{"formula": "trigonal Pd2AuTe6", "sg": "P-31m", "xc": "SOGGA11", "near-Fermi-level density of states (DOS, window half-width ≈ 0.4 eV) [states/eV per atom]": 0.546}
{"formula": "monoclinic Co4PtNi8", "sg": "C2/m", "xc": "HSE", "near-Fermi-level density of states (DOS, window half-width ≈ 0.4 eV) [states/eV per atom]": 0.337, "spin polarization near the Fermi level [%]": -38.48, "highest spin moment of any atom [Bohr magnetons]": 2.262}
{"formula": "orthorhombic AgCu9", "sg": "Cmmm", "case": "neutral carbon interstitial defect (C_i), 50-atom supercell", "xc": "HISS", "near-Fermi-level density of states (DOS, window half-width ≈ 0.4 eV) [states/eV per atom]": 0.204}
{"formula": "D022 titanium trialuminide", "case": "iron atom occupying a titanium lattice site (FeTi), 1-in-9 replacement", "xc": "r²SCAN", "near-Fermi-level density of states (DOS, window half-width ≈ 0.4 eV) [states/eV per atom]": 0.412, "spin polarization near the Fermi level [%]": -0.70, "total spin moment per cell [Bohr magnetons]": 2.826, "highest spin moment of any atom [Bohr magnetons]": 2.496}
{"formula": "hexagonal Ca2Cu3Ge", "sg": "P63/mmc", "case": "neutral missing calcium atom (VCa), 36-atom supercell", "xc": "LDA", "near-Fermi-level density of states (DOS, window half-width ≈ 0.4 eV) [states/eV per atom]": 0.378}
{"formula": "Pd2CuAl4", "sg": "P4/mmm", "case": "Sn substituting for Al, 1 in 16", "xc": "r²SCAN", "near-Fermi-level density of states (DOS, window half-width ≈ 0.4 eV) [states/eV per atom]": 0.276}
{"formula": "orthorhombic VMoNi14", "sg": "Imm2", "xc": "HSE", "near-Fermi-level density of states (DOS, window half-width ≈ 0.4 eV) [states/eV per atom]": 0.644, "ΔH_mix relative to VNi7 (P-6m2) and MoNi7 (P-6m2) [meV per atom]": -3.213}
{"formula": "Ti2GaN MAX phase", "case": "niobium atom occupying a titanium lattice site (NbTi), 1-in-16 replacement", "xc": "vdW-DF-cx", "near-Fermi-level density of states (DOS, window half-width ≈ 0.4 eV) [states/eV per atom]": 0.440}
{"formula": "tetragonal HfIrRh2", "sg": "P4/mmm", "xc": "r²SCAN", "near-Fermi-level density of states (DOS, window half-width ≈ 0.4 eV) [states/eV per atom]": 0.791}
{"formula": "triclinic Pt4Pd5In4", "sg": "P-1", "case": "zinc atom occupying an indium lattice site (ZnIn), 1-in-8 replacement", "xc": "GGA-PBEsol", "near-Fermi-level density of states (DOS, window half-width ≈ 0.4 eV) [states/eV per atom]": 0.424}
{"formula": "Ba2Al", "sg": "I4/mmm", "xc": "HSE", "near-Fermi-level density of states (DOS, window half-width ≈ 0.4 eV) [states/eV per atom]": 0.724}
{"formula": "orthorhombic ordered Hf0.5Ti3.5CN", "sg": "Pmm2", "case": "neutral missing carbon atom (VC) (site 1 of 2), 36-atom supercell", "xc": "HSE", "near-Fermi-level density of states (DOS, window half-width ≈ 0.4 eV) [states/eV per atom]": 0.409}